Compound & Symmetry & Case & Theory & Remark & Top optical phonon [cm⁻¹] \\
\hline
monoclinic InGaSe2Te & Cm & -2.25% biaxial strain in the (001) plane & optPBE-vdW & without LO-TO splitting & 279 \\